Computed values

BaSr2S3 (space group P-3m1) | TASK | theoretical energy band gap 3.80 eV